Formula & Symmetry & Functional & Remark & Enthalpy of formation [eV per atom] \\
\hline
Pd2AuZn3 & P4/mmm & GGA-PBEsol & - & -0.45 \\
Sr2AlTaO6 & C2/m & r²SCAN & doubtful & -3.41 \\